{"compound": "HfZrTiN3", "space_group": "I4mm", "method": "revTPSS", "density of states within about 0.4 eV of the Fermi level [states/eV per atom]": 0.355}
{"compound": "MgZr2O5", "space_group": "Cmcm", "system": "(0 0 1)-oriented surface, 5.2-Å-thick slab", "method": "PW91", "calculated band gap [eV]": 3.48}
{"compound": "rock salt nickel(II) oxide", "system": "(1 1 0)-oriented surface, 5.7-Å-thick slab", "method": "optB86b-vdW", "remark": "doubtful: it includes the strain energy of another functional's geometry", "surface energy [J/m²]": 1.12}
{"compound": "YBi3Cl12", "space_group": "Im-3m", "method": "HSE06@PBE", "calculated band gap [eV]": 2.83}
{"compound": "L10 MnGa", "space_group": "P4/mmm", "system": "(1 1 0)-oriented surface, 11.5-Å-thick slab", "method": "DFT (PBE)", "mean distance to the nearest neighbour [Å]": 2.628, "distance between the film's outermost nuclei [Å]": 9.976, "shortest distance between two atoms [Å]": 2.615}
{"compound": "ScGa2AlO6", "space_group": "R3", "method": "MACE-MPA-0 (machine-learned potential)", "elastic Debye temperature [K]": 637.1}
{"compound": "germania", "system": "(001)-oriented film, around 11 Å in thickness", "method": "PBE0@PBE", "calculated band gap [eV]": 4.64}
{"compound": "GeSi3O8", "space_group": "C2", "system": "Sb substituting for Si (site 1 of 2), 1 in 12", "method": "r2SCAN meta-GGA", "lattice constant a [Å]": 7.154, "lattice constant b [Å]": 6.943, "lattice constant c [Å]": 7.128, "mean distance from the doped site to its 4 nearest neighbours [Å]": 1.955, "change in volume per atom [%]": 2.923}
{"compound": "GaTaC2", "space_group": "R3m", "system": "(11-20)-oriented surface, 6.9-Å-thick slab", "method": "PBE0@PBE", "electron affinity [eV]": 2.94}
{"compound": "CoCu2", "system": "(0001)-oriented film, thickness ≈ 13 Å, indexed as {111} in the underlying cubic cell, Mg substituted for the outermost Cu", "method": "DFT (PBE)", "work function [eV]": 4.22}
{"compound": "NaNO2", "space_group": "Imm2", "system": "F substituting for O, 1 in 16", "method": "DFT (PBEsol)", "substitution energy [eV]": -0.09}
{"compound": "ordered In0.25Ga0.5Al0.25As", "space_group": "P-4m2", "system": "Ti on the In site, 1-in-4 replacement", "method": "DFT (PBEsol)", "calculated widest gap near the Fermi level [eV]": 0.454, "calculated gap between filled and empty levels [eV]": 0.000}